Calculated properties

Crystal  Space group  System  Functional  Remark  Result
Fe3Mn2Ni  C2/m, no. 12  under an applied pressure of 9 GPa  vdW-DF-C09  -  computed band gap 0.00 eV
TiPtPb  F-43m, no. 216  keeping the HfPtPb lattice  LDA+SOC  -  computed band gap 0.58 eV
Ru3Ni  Pmm2  -0.75% biaxial strain in the (001) plane  LAK  -  volume 13.3 Å³ per atom
CrMoN2  P4/mmm  at 9 GPa  PBEsol+SOC  -  magnetic moment 0.45 μB per atom
RuNi3Cu3Al  R3m, no. 160  -  SOGGA  doubtful: it includes the strain energy of another functional's geometry  formation energy -0.01 eV per atom
MgSnBr6  R-3  -  HSE06 hybrid DFT  -  formation energy -1.01 eV per atom
Mo3W3Si2  R32, no. 155  +2% biaxial strain in (0001), no Poisson relaxation  HSEsol+SOC  -  density of states within about 0.2 eV of the Fermi level 0.346 states/eV per atom; energy relative to the unstrained cell 23.63 meV/atom; mean in-plane stress, positive in tension 12.58 GPa
CdI2-type nickel dioxide  -  +3% uniaxial deformation along [0001]  DD-r2SCANH  -  computed band gap 2.51 eV